RPBE predicts that H diffusion along the Σ13 (431)[-111] STGB in bcc Mo (remark: the same calculation in r2SCAN missed its lab check) has an energy penalty for substitutional occupancy by H relative to its most stable state there of 1.36 eV and a relative energy of interstitial H, referenced to the most stable H state there of 0.00 eV.